- hexagonal BN, carbon–carbon complex (C_N–C_B), at the measured lattice, charge +1, spin 1/2, about C2v symmetry, nucleus: C with 1 C at 1.43 Å and 2 B at 1.54 Å, part of the defect and with the most spin: PBEsol on HSE06 geometries isotropic ¹³C hyperfine coupling constant 22.0 MHz, ¹³C anisotropic hyperfine parameter b (A∥ = a + 2b) 36.8 MHz, ∫(ρ↑ − ρ↓) dV over the atom's Voronoi cell 0.390 electrons
- cubic CdTe, germanium at the cadmium position, charge +2, atom: Te with 1 Ge at 2.66 Å and 3 Cd at 2.98 Å, 2.7 Å from the defect: DFT-r2SCAN net Bader charge on Te in the ground state -0.45 e, Bader charge difference Δq of Te (defective minus pristine crystal) 0.15 e